According to DFT (PBEsol), cubic BaF2 (Fm-3m, No. 225) has a bulk modulus of 62 GPa. In experiments on BaF2 (Fm-3m), the bulk modulus is 56.9 GPa (fluorite, single crystal, from stiffness constants).
According to DFT (PBEsol), O3-NaRhO2 (R-3m, No. 166) (+2% (11-20) biaxial strain) has a GH of 63.54 GPa, a Young's modulus (Voigt–Reuss–Hill average) of 160.7 GPa, an E(ε) − E(0) of 6.060 meV atom⁻¹, a mean in-plane stress (negative in compression) of 4.596 GPa and a Poisson's ratio νH in the Hill approximation of 0.265.
At the DFT (LDA) level, trigonal Pb2CdSTe2 (P-3m1, No. 164) (remark: without LO-TO splitting) shows a maximum zone-center phonon frequency (no LO-TO splitting) of 190 cm⁻¹.
At the DFT (r2SCAN) level, TiTaGe2 (P4/mmm) shows an elastic constant C13 of 48.23 GPa, an elastic constant C33 of 331.9 GPa, an elastic constant C44 of 33.73 GPa, a polarization-averaged intraband plasma energy of 4.324 eV, an ab-plane unscreened plasma frequency of 4.232 eV and a Drude plasma energy ħω_p along the c axis of 4.502 eV.
At the DFT (PBE) level, ScInN2 (P3m1) (+3.6% biaxial strain in the (0001) plane, other dimensions held) shows an E(ε) − E(0) of 35.84 meV atom⁻¹ and a mean in-plane stress (negative in compression) of 9.799 GPa.
At the DFT (r2SCAN) level, cubic MgAl (Fd-3m, No. 227) shows a density of states within about 0.2 eV of the Fermi energy of 0.411 states/eV per atom and a Fermi velocity averaged over the Fermi surface of 10.46 10⁵ m/s.
According to SCAN, rhombohedral HfSiC2 (R3m, No. 160) (-2.4% (0001) biaxial strain) (remark: doubtful) has an effective mass of electrons of 0.60 mₑ.
At the DFT (PBEsol) level, hexagonal MgB2 (under uniaxial strain of -1.5% in the [11-20] direction) (remark: doubtful) shows an electrical resistivity at 300 K of 5.8 uOhm cm. Experimentally, unstrained MgB2 (P6/mmm) has a resistivity of 14.4 μΩ cm (polycrystal, 300 K, fully dense, minor MgO, four-probe).
According to DFT (r2SCAN), WMo2 (P-3m1) has an ab-plane electron-phonon resistivity at room temperature of 5.644 uOhm cm, a c-axis electron-phonon resistivity at room temperature of 5.363 uOhm cm, an electron-phonon coupling constant λ of 0.355 and an electron mean free path at room temperature of 14.47 nm.
According to DFT (PBE), tetragonal K2MgCl4 (I4/mmm, No. 139) has an average volume per atom of 28.1 Å3/atom.
At the DFT (PBEsol) level, rock-salt SrTe (+2.4% (111) biaxial strain) shows an isotropic aggregate VP of 3.512 km s⁻¹, a transverse acoustic velocity vT in polycrystalline form of 2.069 km s⁻¹ and a Debye temperature from elastic constants of 205.0 K.
According to PET-OMat-S (machine-learned potential), tetragonal Ba2BeN2 (I4/mmm, No. 139) has a ΔHf of -0.71 eV atom⁻¹.